With r2SCAN+rVV10, we obtain for trigonal Al2Zn6Cd3S11 (P31m, No. 157) a magnetic moment of 0.00 μB per atom. Calculations on tetragonal Zr21Sc15B4C36 (P4mm, No. 99) with r2SCAN yield a volume of 12.8 Å³ per atom. Calculations on the rhombohedral CdTa2C(0001) surface (R-3m, No. 166) with PBEsol yield a surface energy of 0.63 J/m². Calculations on tetragonal GaBeLiAs2 (P-4m2, No. 115) with r2SCAN yield a shear modulus of 58 GPa and a Young's modulus of 137 GPa. With r2SCAN, we obtain for orthorhombic NiTh3 (Cmcm, No. 63) (no spin) a formation energy of -0.22 eV per atom. With HSE06+D3, we obtain for LiAlTeSe (Pna21) a magnetic moment of 0.00 μB per atom. With r2SCAN, we obtain for cubic InPt4Ce (F-43m, No. 216) a formation energy of -0.88 eV per atom. Calculations on orthorhombic Sn15Ti8PdO48 (Cmm2, No. 35) with HSE06 yield a magnetic moment of 0.00 μB per atom. With r2SCAN, we obtain for monoclinic WZnO4 (P2/c, No. 13) a hole self-trapping energy of 0.41 eV and a depth of the self-trapped hole's level of 1.51 eV. Calculations on monoclinic NaBaO2H (P2_1, No. 4) with r2SCAN+rVV10 yield a density of 4.36 g/cm³ and a cohesive energy of 4.27 eV/atom. With r2SCAN+rVV10, we obtain for orthorhombic ZrTiSi4B8H32F16 (C222, No. 21) a formation energy of -1.20 eV per atom. With the study of doping limits (r2SCAN, against HSE06's band edges), we obtain for orthorhombic SnIn2O5 (Cmcm, No. 63) a p-type doping limit above the valence-band top of 2.10 eV and a n-type doping limit below the conduction-band bottom of -0.91 eV. With HSE06, we obtain for rhombohedral Bi2Se3O12 (R-3, No. 148) a theoretical band gap of 4.78 eV. With r2SCAN, we obtain for monoclinic W3Al2Li2TeO16 (P2, No. 3) a volume of 10.2 Å³ per atom. Calculations on the tetragonal BaGeP2(101) surface (I-42d, No. 122) with r2SCAN+rVV10 yield a surface energy of 0.77 J/m². With r2SCAN+rVV10, we obtain for the monoclinic Zn12Mg2CaGeF32(010) surface (C2, No. 5) a surface energy of 0.70 J/m². With r2SCAN, we obtain for triclinic Lu8Si4O21 (P1, No. 1) a hole self-trapping energy of 1.34 eV, a depth of the self-trapped hole's level of 3.01 eV and a depth of the level of a hole self-trapped on O of 3.01 eV. Calculations on Sc4As3Se (P-6m2) with r2SCAN yield a magnetic moment of 0.00 μB per atom. With HSE06, we obtain for orthorhombic AgAl(CO3)(OH)2 (Imma, No. 74) a theoretical band gap of 4.46 eV. With r2SCAN, we obtain for MnCo2B (Pnma) a formation energy of -0.27 eV per atom. Calculations on rhombohedral Ba23SrBi15O64N (R3m, No. 160) with r2SCAN yield a density of 6.53 g/cm³, an energy above competing phases of 119 meV/atom and a cohesive energy of 4.48 eV/atom. With r2SCAN+D4, we obtain for Pt2Te3 (R-3m) a magnetic moment of 0.00 μB per atom. Calculations on rhombohedral Ta4N3 (R-3m, No. 166) with r2SCAN yield a density of 15.35 g/cm³, a cohesive energy of 7.70 eV/atom and a states at Fermi level of 0.202 per eV per atom. With r2SCAN, we obtain for Ni2PtAl2Ge (P4/mmm) a magnetic moment of 0.00 μB per atom. Calculations on Ta16Ni47 (I4/mmm) (no spin) with r2SCAN yield a density of 12.28 g/cm³, a cohesive energy of 5.81 eV/atom and a states at Fermi level of 0.377 per eV per atom. Calculations on Ti2(OH)2C (R-3m) with r2SCAN+D4 yield a formation energy of -1.57 eV per atom. Calculations on rhombohedral GaB6 (R-3m, No. 166) with r2SCAN yield a volume of 9.7 Å³ per atom. Calculations on tetragonal Ti2ScCuS6 (I4_1/amd, No. 141) with r2SCAN yield a magnetic moment of 0.00 μB per atom. With r2SCAN, we obtain for the orthorhombic W8Ta3N18(311) surface (Amm2, No. 38) a surface energy of 2.35 J/m². With r2SCAN+rVV10, we obtain for trigonal GaAgP2S6 (P312, No. 149) a density of 3.51 g/cm³, an energy above competing phases of 18 meV/atom and a cohesive energy of 3.57 eV/atom. Experimentally, CaH2 (Pnma) has a density of 1.9 g/cm³ (298 K) and a cohesive energy of 2.75 eV per atom. With r2SCAN, we obtain for cotunnite-type CaH2 (Pnma, No. 62) a density of 1.98 g/cm³ and a cohesive energy of 2.92 eV/atom. With r2SCAN, we obtain for tetragonal VNbY2O8 (I-4, No. 82) a bulk modulus of 150 GPa.